compound & space group & system & measured & functional & formation energy [eV/atom] \\
\hline
AlYCO & P6$_{3}$mc, No. 186 & - & - & r2SCAN & -1.84 \\
CdIn2SnBi4 & I-42m & - & - & r²SCAN+rVV10 & 0.02 \\
VMg$_{2}$O$_{3}$ & P$\bar{3}$m1, No. 164 & - & - & r²SCANh & -2.84 \\
NbYO$_{4}$ & P2/c, No. 13 & - & - & r2SCAN & -3.46 \\
monoclinic V$_{2}$MnO$_{6}$ & - & - & formation enthalpy = -477.9 kcal/mol (298 K, calorimetry) & r²SCAN+U & -2.33 \\
LaTa2NbN6 & Pnma & - & - & r2SCAN & -1.33 \\
GdB$_{2}$C & Pbam, No. 55 & - & - & r2SCAN & -0.56 \\
HfO2 & P-62m & no spin & HfO2 (phase not stated): formation enthalpy = -271 kcal/mol, or -3.92 eV/atom (298 K) & r2SCAN & -3.69 \\
CoMgN & P4$_{2}$/mmc, No. 131 & - & - & PBEsol & -0.34 \\
IrGaInS$_{5}$ & P2/m, No. 10 & no spin & - & r²SCAN+rVV10 & -0.65 \\
ScMnN$_{2}$ & Pmc2$_{1}$, No. 26 & - & - & r2SCAN & -1.37 \\
IrZrPtS$_{5}$ & P2/m, No. 10 & - & - & r²SCAN+rVV10 & -0.94 \\
Ni$_{2}$WV & P$\bar{1}$, No. 2 & - & - & r2SCAN & -0.12 \\
Al$_{2}$RhFe & P$\bar{3}$m1, No. 164 & - & - & r2SCAN & -0.58 \\
OsCr$_{2}$RbO$_{6}$ & P6$_{3}$22, No. 182 & - & - & r²SCAN+U & -1.93 \\
V$_{2}$PtO$_{6}$ & P4$_{2}$/mnm, No. 136 & - & - & r2SCAN & -1.98 \\
Fe$_{2}$ZnGeN$_{4}$ & Pmn2$_{1}$, No. 31 & - & - & r2SCAN & -0.20 \\
TaIrRuSe$_{6}$ & C2/m, No. 12 & - & - & r²SCAN+rVV10 & -0.63 \\
Ir$_{5}$Ni$_{5}$Ba$_{4}$Rb$_{6}$O$_{30}$ & R$\bar{3}$m, No. 166 & - & - & r2SCAN & -1.45 \\
Zr$_{2}$InSiN$_{5}$ & P2$_{1}$/c, No. 14 & - & - & r2SCAN & -1.23 \\
SnTiO$_{2}$ & R$\bar{3}$m, No. 166 & - & - & r²SCAN+U+rVV10 & -2.28 \\
Ru$_{2}$WSc & Fm$\bar{3}$m, No. 225 & - & - & PBEsol & -0.23 \\
Cu$_{2}$SeO$_{6}$ & P$\bar{1}$, No. 2 & - & - & r²SCAN+U & -0.71 \\
V$_{2}$Si & I4/mcm, No. 140 & - & - & r2SCAN & -0.47 \\